Crystal  System  Theory  Remark  Energy of the transition state relative to the neutral dangling bond alone, H2 in the gas and an electron at the conduction edge of 4H-SiC [eV]
undercoordinated Si atom with three C neighbours near the interface of 4H-SiC/SiO2 on the polar faces of the 4H-SiC  0.8 Å into the 4H-SiC from interface 1, the Si face, (0001), of 4H-SiC against SiO2, total charge -1, reaction: Si-H + H in a bond of the channel → bare Si + H2  HISS  one path at one site in one model; the bonds that change differ from those named; an end point may not be fully relaxed; more than one step, with one saddle converged; the same calculation in HSE06 missed its lab check  0.93